{"compound": "HfZrSiO6", "space_group": "P3m1", "method": "GW (G0W0 from PBE)", "calculated band gap [eV]": 3.74}
{"compound": "rutile HfO2", "space_group": "P42/mnm", "lab value": "HfO2 (phase not stated): band gap = 6.0 eV (gate dielectric)", "method": "HSE06@PBE", "calculated band gap [eV]": 5.84}